| Compound | Symmetry | System | Theory | Result |
|---|---|---|---|---|
| Ag2SiS3 | P21/c, No. 14 | +3% biaxial strain parallel to (001), zero out-of-plane strain | DFT-r2SCAN | mean distance to the nearest neighbour 2.258 Å; shortest distance from S to its first shell of neighbours 2.102 Å; longest distance from S to its first shell of neighbours 2.188 Å |
| chalcopyrite AgGaS2 | I-42d | +3% uniaxial strain along [100], other dimensions held | DFT-HSE06 | mean distance to the nearest neighbour 2.379 Å; shortest distance from Ga to its first shell of neighbours 2.303 Å; longest distance from Ga to its first shell of neighbours 2.308 Å |
| Zn4HgS2Se3 | R3m, No. 160 | -2.4% biaxial strain parallel to (10-10), zero out-of-plane strain | DFT-HSE06 | mean distance to the nearest neighbour 2.380 Å; shortest distance from Zn to its first shell of neighbours 2.304 Å; longest distance from Zn to its first shell of neighbours 2.436 Å |
| USbBi | P4/nmm, No. 129 | +3.6% biaxial strain parallel to (100), zero out-of-plane strain | DFT-PBEsol | mean distance to the nearest neighbour 3.144 Å; shortest distance from Bi to its first shell of neighbours 3.127 Å; longest distance from Bi to its first shell of neighbours 3.898 Å |
| FeCuO2 | C2/m, No. 12 | +2.4% biaxial strain parallel to (001), zero out-of-plane strain | DFT-PBEsol | mean distance to the nearest neighbour 1.871 Å; shortest distance from O to its first shell of neighbours 1.825 Å; longest distance from O to its first shell of neighbours 2.084 Å |
| Sc5Pt4Li | P4/mmm | -2.4% biaxial strain in the (001) plane, other dimensions held | DFT-r2SCAN | mean distance to the nearest neighbour 2.809 Å; shortest distance from Li to its first shell of neighbours 2.907 Å; longest distance from Li to its first shell of neighbours 3.292 Å |
| hemusite (MoSnCu6S8) | - | +5.4% [110]/[001] shear strain | DFT-HSE06 | mean distance to the nearest neighbour 2.295 Å; shortest distance from Cu to its first shell of neighbours 2.307 Å; longest distance from Cu to its first shell of neighbours 2.346 Å |
| MnLi2TeO6 | R3, No. 146 | spiral magnetic structure, 120° turn angle | DFT-PBEsol | mean distance to the nearest neighbour 1.906 Å |
| ZrTaSn2S8 | P2/m | on the lattice of ZrTaSn2Se8 | r2SCAN+D3(BJ) | mean distance to the nearest neighbour 2.542 Å; mean distance from the S site to its 3 nearest neighbours 2.596 Å |
| Al2Ga2ZnMgO8 | Imm2, No. 44 | -1.5% biaxial strain parallel to (001), zero out-of-plane strain | DFT-HSE06 | mean distance to the nearest neighbour 1.918 Å; shortest distance from Mg to its first shell of neighbours 1.928 Å; longest distance from Mg to its first shell of neighbours 1.942 Å |
| PtTi3 | Cmcm, No. 63 | lattice fixed to that of Hf3Pt | DFT-PBEsol | mean distance to the nearest neighbour 2.664 Å; mean distance from the Ti site to its first shell of neighbours 3.083 Å |
| cubic SrVO3 | Pm-3m | +1.5% uniaxial strain along [110], other dimensions held | DFT-PBEsol | mean distance to the nearest neighbour 2.072 Å; shortest distance from O to its first shell of neighbours 1.908 Å; longest distance from O to its first shell of neighbours 1.922 Å |